When Sc2MoC2 (C2/c) is calculated with r2SCAN meta-GGA, the volume is 14 Å³/atom.

When Ca3PdGa3Si2 (P-62m) is calculated with r2SCAN meta-GGA, the reflectance dip wavelength is 700 nm and the dip reflectance is 51 %.